NaSr2LaSe4 (#10), -1.5% biaxial strain parallel to (001), zero out-of-plane strain / MS1 / calculated E_gap 1.9 eV
Ta4AlGa (#97) / PET-MAD-S 1.6 (machine-learned potential) / lowest Γ-point phonon frequency excluding acoustic modes (imaginary reported as negative) 81.52 cm⁻¹
Ti2MnVPt4 (#65) / HSE06 / volume per atom 15 Å^3/atom
InAl4P5 (Imm2), +6.75% shear strain between [100] and [001] / PBEsol / lowest Γ-point phonon frequency excluding acoustic modes (imaginary reported as negative) 71.16 cm⁻¹